When tetragonal W<sub>4</sub>Cr (space group I4/m) is calculated with SevenNet-l3i5 (machine-learned potential), the volume is 15.4 Å^3/atom.